Simulation summary

Calculations on the reaction O-[C4H12NSi]* + MoF6 → O-MoF5* + [C4H12NSi]F at a full inhibitor layer of bis(dimethylamino)dimethylsilane (bound by SiMe2(NMe2)2 + H* → SiC4H12N* + C2H7N; 2.1 per nm²), less one molecule per cell, on a-SiO2 slab with 4.1 surface OH per nm² (1.45 nm² cell) with rev-vdW-DF2//r2SCAN+rVV10 (remark: not checked against measurements; its electronic state is in doubt; one patch of a glass that a learned potential made; the reference layer relaxed to a lower form; the slab has a lower form) yield an apparent barrier (transition state vs. separated reactants) of 1.65 eV and an activation energy from the adsorbed state of 2.06 eV.